[Meep, on r2SCAN with the gap of HSE06] antifluorite Mg2Sn [Fm-3m]: wire-grid PER at 365 nm = 37.4 dB, transmission of the wire grid at 365 nm = 72 %
[r2SCAN] AuSi [Pnma, no. 62]: formation energy = 0.1 eV per atom
[r2SCAN+U] Gd4Mo4O11 [Pbam, no. 55] (remark: without LO-TO splitting): highest optical phonon frequency at Γ = 672 cm⁻¹
[r2SCAN+U] Gd2MoO6 [C2/c] (remark: the magnetic order is undecided): magnetic moment = 0.0 μB/atom
[HSE06] CaO3Zn2 [Immm, no. 71]: calculated smallest direct band-gap energy E_g,dir = 3.63 eV
[r2SCAN+rVV10] Cl4LaLi [I4_1/a, no. 88]: crystallographic density D_x = 3.27 g cm⁻³, decomposition energy ΔE_d (compound minus competing phases) = 23 meV/atom, E_coh per atom = 4.45 eV per atom
[derived from AMSET without the carriers' screening of phonons (r2SCAN's bands fitted to HSE06's, with spin-orbit coupling), and from the phonons' Boltzmann equation (r2SCAN+rVV10)] CIPS (copper indium phosphorus sulfide) [Cc, no. 9]: dimensionless figure of merit at 900 K, optimised over electron concentration, with the phonon thermal conductivity scaled from 300 K = 0.321
[r2SCAN, harmonic] Ca2O10Si2SnTi [P-1, no. 2], element: Ca: r2SCAN-calculated lowest optical vibrational frequency at Γ (minus sign for imaginary modes) = 73 cm⁻¹, highest optical phonon frequency at the Gamma point calculated with r2SCAN without LO/TO splitting = 976 cm⁻¹, minimum r2SCAN phonon frequency at cell-doubling zone-boundary points (negative if imaginary) = 49 cm⁻¹, wavenumber of the largest imaginary mode at the r²SCAN level (written as negative, 0 if absent) = 0 cm⁻¹, highest frequency in the r²SCAN phonon dispersion = 1026 cm⁻¹, ⟨ω_ph⟩ (r2SCAN) = 432 cm⁻¹
[Boltzmann equation in r2SCAN] Bi2Ca4O9 [P-3c1, no. 165]: fraction of the phonon thermal conductivity carried by interband tunneling at 300 K (r2SCAN BTE) = 6.85 %, max/min LTC anisotropy at 300 K (DFT-r2SCAN + BTE) = 1.17, lattice thermal conductivity along the least conductive direction at 300 K (r2SCAN) = 5.20 W m⁻¹ K⁻¹, r2SCAN BTE mode-averaged phonon linewidth normalized by frequency at 300 K = 1.82 %, mean κ_lat at T = 300 K obtained by solving the phonon Boltzmann equation with r2SCAN force constants = 5.77 W m⁻¹ K⁻¹
[Boltzmann equation in PBEsol] BaY2S4 [Pnma], temperature: 300: isotropic average of κ_ph at T = 300 K from the Peierls-Boltzmann equation at the PBEsol level = 2.92 W m⁻¹ K⁻¹, smallest eigenvalue of κ_lat (PBEsol, phonon BTE, T = 300 K) = 2.10 W m⁻¹ K⁻¹, lattice thermal conductivity anisotropy κ_max/κ_min at 300 K (PBEsol, BTE) = 2.14, phonon ⟨Γ/ω⟩ at 300 K (PBEsol, BTE) = 1.69 %, ratio of off-diagonal to total phonon thermal conductivity at 300 K in a PBEsol BTE calculation = 7.10 %
[r2SCAN] CoSi2Ta2 [C2/m, no. 12]: formation energy = -0.6 eV per atom
[AMSET without the carriers' screening of phonons (r2SCAN's bands fitted to HSE06's, with spin-orbit coupling)] HgMg2Se5Zn2 [I-4m2, no. 119]: relative contribution of polar optical phonons to electron scattering in the pure crystal at 900 K = 97 %, AMSET peak σS² along the most favourable axis divided by σS² along the least favourable axis at equal n-type doping and 900 K = 1.6, peak n-type thermoelectric power factor S²σ at 900 K along the most favorable axis, from AMSET = 3.1 μW/(cm K²), electrical conductivity at an electron concentration of 10¹⁹ cm⁻³ and 900 K (AMSET) = 54 S/cm, AMSET carrier mobility at an n-type doping level of 10¹⁹ cm⁻³ and T = 900 K = 34 cm²/(V s)
[r2SCAN with the coupling to phonons] DyIr2Si2 [P4/nmm, no. 129]: electronic specific heat coefficient γ calculated with r2SCAN = 7.98 mJ/(mol K²)
[r2SCAN] face-centered cubic zinc metal: magnetic moment = 0.0 μB/atom
[r2SCAN] Cd4ZnS5 [R3m]: largest principal value of the r2SCAN BTE lattice thermal conductivity tensor at 300 K = 7.83 W m⁻¹ K⁻¹
[r2SCAN+rVV10] KNaPtTe2 [Cmc2_1, no. 36]: formation energy = -0.8 eV per atom
[r2SCAN] Hf2MoSi2 [P4/mbm]: shear modulus G = 118 GPa, tensile modulus = 292 GPa
[r2SCAN, from the optical spectrum] B2Pt5 [C2/c, no. 15]: ω_p,intra = 5.15 eV
[r2SCAN] Mg6Ir [Cmcm], (110) surface: surface energy σ = 0.9 J/m²
[r2SCAN] Zr9Mo4Co [P63/mmc], (10-12) surface, no spin: surface energy σ = 2.1 J/m²
[HSE06 with spin-orbit coupling] AlSbTeZn [R3m, no. 160]: ΔE_g (smallest vertical gap minus band gap, HSE06 with SOC) = 0.00 eV, decrease in the HSE06 bandgap on including SOC = 0.24 eV
[HSE06+D3] RhSSb [P2_13, no. 198]: formation energy = -0.9 eV per atom
[r2SCAN] BNbOs [Pbam, no. 55], (310) face: surface energy σ = 3.4 J/m²
[Boltzmann equation in r2SCAN+rVV10] As4Cd2GeSi [I-4, no. 82]: fraction of the phonon thermal conductivity carried by interband tunneling at 300 K (r2SCAN BTE) = 1.11 %, max/min LTC anisotropy at 300 K (DFT-r2SCAN + BTE) = 1.12, lowest directional κ_L at 300 K (r2SCAN, phonon BTE) = 6.37 W m⁻¹ K⁻¹, r2SCAN BTE mode-averaged phonon linewidth normalized by frequency at 300 K = 1.18 %, mean κ_lat at T = 300 K obtained by solving the phonon Boltzmann equation with r2SCAN force constants = 6.86 W m⁻¹ K⁻¹